DFT results

- CoGe2 (cobalt digermanide) (Pnnm): GGA-PBEsol lowest zone-center optical phonon frequency (negative if imaginary) 56.81 cm^-1
- SrAgPdSi2 (I-4m2): r²SCAN crystal density 6.189 g/cm^3, average nearest-neighbor distance 2.638 Å, unit-cell parameter a 4.370 Å, c-axis length 10.06 Å, average distance from the Pd site to its 4 nearest neighbors 2.555 Å
- Na2GeMoN4 (I-4): r²SCAN CBM effective mass 0.68 m_e
- Ti4CoSi (I422): GGA-PBEsol single-crystal elastic constant C33 196.4 GPa, single-crystal elastic constant C44 52.56 GPa, orientationally averaged unscreened plasma frequency 2.533 eV, ab-plane unscreened plasma frequency 1.672 eV, bare c-axis plasma frequency ωp,c 3.696 eV, ⟨ρλ⟩ (orientational average) 15.92 10⁻¹⁶ Ω m²
- Na2RuI6 (R-3): r2SCAN+rVV10 formation energy -0.93 eV per atom
- Cu6Zn2N (Fm-3m): r2SCAN-L DOS within ~0.2 eV of EF 0.384 states/eV per atom
- NaAg3ZrSe4 (P-43m), +2% biaxial strain in (111), no Poisson relaxation: PET-OMAD-S (machine-learned potential) strain energy per atom 4.605 meV per atom, average of the two in-plane principal stresses (tension taken as positive) 1.308 GPa
- HfSeH2 (R-3m): HSE06+D3(BJ) V/N 12.1 Å^3/atom